Crystal	Symmetry	Functional	Result
monoclinic ZrTi₂TaN₄	P2/m	DFT-r2SCAN	ε_2 at 3 eV excluding the intraband (Drude) term 2.2; ε_2 at 5 eV excluding the intraband (Drude) term 4.8
monoclinic Cs₂Co₂PaO₆	P2₁/m	r2SCAN+U	average QTAIM charge of Cs 0.85 e; average QTAIM charge of Co 1.36 e; average QTAIM charge of Pa 2.98 e; average QTAIM charge of O -1.23 e
orthorhombic MnInBr₃	Pnma	r2SCAN+U+rVV10	formation energy from the elements -1.05 eV per atom
orthorhombic RhSbSe	Pca2₁	DFT-r2SCAN	electron occupation of the 4p subshell per selenium atom 4.4; Se 4p-band center vs. VBM (occupied states) -3.46 eV
Sc3Rh2IrSn3	P-62m	DFT-r2SCAN	nearest-neighbour Ir–Sn distance 2.71 Å; nearest-neighbour Rh–Sn distance 2.73 Å; nearest-neighbour Sc–Rh distance 2.90 Å
SrMg2Ir2	I4/mmm	DFT-r2SCAN	abs(C_Q) for Mg 3.60 MHz; highest ν_NQR(Mg) 1.08 MHz
triclinic Tl₂Mn₂Br₇	P-1	r2SCAN+U+rVV10	formation energy from the elements -0.98 eV per atom
monoclinic Y₂PdCu	P2₁/m	DFT-r2SCAN	ħω_p (intraband, unscreened) 3.86 eV; minimum unscreened ħω_p over polarizations 3.02 eV; energy of the lowest plasmon mode 12.16 eV; Q_LSP (−ε′/ε″) at 633 nm 0.46; solar absorptivity of the opaque material 39 %; luminous transmittance T_lum for a 10 nm thin film 38 %